Computed values

formula  space group  system  functional  remark  surface energy per unit area [J/m^2]  experiment
TaVC₂  P4/mmm  (110) face, 10.8 Å film  WC  doubtful: it includes the strain energy of another functional's geometry  1.71  -
WMoN  I-4m2  (100) surface, 8.5 Å film  DFT-PBEsol  -  2.26  -
PtNiCuAl₂  P3m1  (112̄0) face, 6.1 Å film  DFT-PBEsol  -  1.69  -
Pt₄Pd  C2/m  (100) face, 4.0 Å film  DFT-PBEsol  -  2.20  -
boron nitride  F4̄3m  (110) face, 16.6 Å film  MACE-MPA-0 (machine-learned potential)  -  2.86  -
CsRbClI  R3m  (112̄0) face, 5.1 Å film  DFT-PBE  -  0.12  -
Ge2SiC  R3m  (11-20) surface, 3.5 Å film  PBE+D3(BJ)  doubtful: it includes the strain energy of another functional's geometry  0.89  -
Sn₂Si₃C₄Ge  P3m1  (112̄0) face, 5.2 Å film  DFT (LDA)  doubtful: it includes the strain energy of another functional's geometry  1.47  -
half-Heusler NbRuSb  F-43m  (110) surface, 4.4 Å film  DFT-PBE  -  1.68  -
WMoN₂  P3m1  (112̄0) face, 5.8 Å film  MACE-MPA-0 (machine-learned potential)  -  1.36  -
NbPt₂  Immm  (110) face, 9.1 Å film  PET-OMAD-S (machine-learned potential)  -  2.10  -
barium dihydride  Pnma  (100) face, 13.3 Å film  WC  doubtful: it includes the strain energy of another functional's geometry  0.43  -
rutile SnO2  P42/mnm  (001) surface, 4.8 Å film  DFT-PBEsol  -  2.15  -
Al4P3As  R3m  (11-20) surface, 7.8 Å film  DFT-PBEsol  -  0.92  -
cesium hexaiodostannate(IV) double perovskite  -  (111) face, 13.3 Å film  r2SCAN+D3(BJ)-ATM  doubtful: it includes the strain energy of another functional's geometry  0.12  -
Ba₂AgSb  Fm3̄m  (110) face, 8.7 Å film  DFT-PBE  doubtful: it includes the strain energy of another functional's geometry  0.41  -
TiO2  Pnma  (001) surface, 4.5 Å film  DFT-PBE  -  0.74  TiO2 (rutile, P42/mnm): mean surface energy = 2.2 J/m² (surface enthalpy)
WTiO₄  Pmma  (100) face, 7.9 Å film  DFT-r2SCAN  doubtful: it includes the strain energy of another functional's geometry  1.06  -
zinc-blende GaN  F-43m  (110) surface, 15.9 Å film  Tersoff (force field)  -  2.04  -
MoGeSi  I4mm  (110) face, 11.5 Å film  DFT-PBEsol  -  2.19  -
YScInN₃  Imm2  (010) face, 4.7 Å film  DFT-PBEsol  doubtful: it includes the strain energy of another functional's geometry  1.10  -
CsCl-type ruthenium monosilicide  Pm3̄m  (110) face, 12.4 Å film  DFT (LDA)  doubtful: it includes the strain energy of another functional's geometry  1.99  -
nickeline (NiAs)  P63/mmc  (11-20) surface, 7.3 Å film  MACE-MPA-0 (machine-learned potential)  -  0.94  -
wurtzite zinc(II) selenide  P6₃mc  (112̄0) face, 8.0 Å film  WC  doubtful: it includes the strain energy of another functional's geometry  0.42  ZnSe (F-43m): surface energy = 0.6 J/m² ((110) face, fracture energy, fracture experiments)
hcp Li  P63/mmc  (0001) surface, 5.0 Å film  DFT-PBEsol  -  0.54  -
zinc-blende indium(III) arsenide  -  (110) face, 17.2 Å film  MACE-MPA-0 (machine-learned potential)  -  0.47  surface energy = 0.43 J/m² (single crystal, (110) face, indentation)
IrSbS  Pmn2₁  (010) face, 9.8 Å film  PET-OMat-S (machine-learned potential)  -  1.64  -
Rb₂K₃Cl₅  C2/m  (010) face, 5.3 Å film  DFT-PBEsol  -  0.19  -
In₃As₂Sb  P3m1  (112̄0) face, 8.8 Å film  DFT-PBE  doubtful: it includes the strain energy of another functional's geometry  0.39  -
rock-salt CsCl  Fm-3m  (110) surface, 7.3 Å film  DFT-PBEsol  -  0.21  -
NiAs-type SnCu  P63/mmc  (10-10) surface, 3.5 Å film  PET-OMAD-S (machine-learned potential)  -  0.79  -
Ge2Sb2Te5  Cm  (010) surface, 9.0 Å film  DFT-r2SCAN  -  0.20  -